MgPbF6 (magnesium lead fluoride) [R-3, rhombohedral], (11-20) face, 5.3 Å film by HSE12 → IP 11.48 eV